Calculated properties

Within transition-state theory on optB88-vdW//r2SCAN+rVV10, tricarbonyl(trimethylenemethane)ruthenium adsorbed on a full inhibitor layer of 1-hexyne (bound by BuCCH → C6H9* + ½ H2; 5.6 per nm²) on bare TiN(100) (1.78 nm² cell) (remark: not checked against measurements; its electronic state is in doubt; with estimated vibrations) is found to have a common logarithm of k_des in s⁻¹ for the molecularly adsorbed species leaving intact at 150 °C of 12.7.